Task: estimate the DFT (r2SCAN) result for CGe₃ (space group P3m1, trigonal).
Answer: formation energy 0.6 eV/atom

Q: What does MACE-MPA-0 (machine-learned potential) give for GaIn₂N₅Y₂ (space group R3̄m, rhombohedral)?
A: The formation energy is -0.6 eV/atom.

Q: What does DFT (r2SCAN) give for Na₃SbSe₄ (space group I4̄2m, tetragonal)?
A: The formation energy is -0.8 eV/atom.

Task: estimate the DFT-LDA result for Al₂CuNi (space group Fm3̄m, cubic).
Answer: formation energy -0.5 eV/atom

Task: estimate the hybrid DFT (HSE06) result for NbVN (space group P31m) (remark: doubtful: it includes the strain energy of another functional's geometry).
Answer: formation energy -1.0 eV/atom

Task: estimate the DFT-LDA result for Mg4GeSe5 (space group I4/m).
Answer: formation energy -1.1 eV/atom

Task: estimate the hybrid DFT (HSE06) result for Ca₂Te₃Zn (space group P6₃22, hexagonal).
Answer: formation energy -1.2 eV/atom

Task: estimate the PET-OMat-S (machine-learned potential) result for GeIr₃La₂ (space group R3̄m, rhombohedral).
Answer: formation energy -0.8 eV/atom

Task: estimate the DFT (PBEsol) result for BrLaLiN (space group R3m, rhombohedral).
Answer: formation energy -1.5 eV/atom

Q: What does DFT (r2SCAN) give for Cu₂GeSe₂Te (space group Imm2, orthorhombic)?
A: The formation energy is -0.2 eV/atom.

Q: What does DFT-LDA give for GeH₃Na (space group P2₁/m, monoclinic)?
A: The formation energy is -0.1 eV/atom.

Q: What does TM give for LaAsO4 (space group I41/a)?
A: The formation energy is -2.5 eV/atom.
When LaAsO4 (P21/c) is measured, the formation enthalpy is -1556.9 kJ/mol (298 K).

Q: What does SCAN give for Al₂As₄Ca₃ (space group C2/c, monoclinic) (remark: doubtful: it includes the strain energy of another functional's geometry)?
A: The formation energy is -1.1 eV/atom.

Q: What does vdW-DF2 give for AlCuMg (space group Imma, orthorhombic)?
A: The formation energy is -0.2 eV/atom.

Q: What does DFT (PBEsol) give for Cu₂NiZn₄ (space group I4/mmm, tetragonal)?
A: The formation energy is -0.1 eV/atom.

Task: estimate the DFT (r2SCAN) result for Se₅Sn₄Zn (space group I4, tetragonal).
Answer: formation energy -0.4 eV/atom

Q: What does r²SCAN+D3(BJ) give for GeScTe₃ (space group P3̄1m, trigonal)?
A: The formation energy is -0.8 eV/atom.

Task: estimate the DFT (r2SCAN) result for ordered Ba₀.₅Sr₀.₅LaSe₃ (space group Cm, monoclinic).
Answer: formation energy -2.0 eV/atom

Q: What does MACE-MPA-0+D3(BJ) (machine-learned potential) give for double perovskite Ba₂LuNbO₆?
A: The formation energy is -3.3 eV/atom.

Task: estimate the TPSS result for C₂Hf₄SeSn (space group P6̄m2, hexagonal).
Answer: formation energy -1.1 eV/atom

Q: What does DFT-LDA give for ordered SnS₀.₅SeTe₀.₅ (space group P3m1, trigonal)?
A: The formation energy is -0.3 eV/atom.

Task: estimate the r²SCAN+D3(BJ)-ATM result for ordered In₀.₅Al₀.₅P₀.₅As₀.₅ (space group R3m, rhombohedral).
Answer: formation energy -0.5 eV/atom

Q: What does DFT (r2SCAN) give for O₂Sc₄SeSn (space group P6̄m2, hexagonal)?
A: The formation energy is -2.1 eV/atom.

Q: What does hybrid DFT (HSE06) give for Ba₂CdO₃ (space group Immm, orthorhombic) (remark: doubtful: it includes the strain energy of another functional's geometry)?
A: The formation energy is -2.0 eV/atom.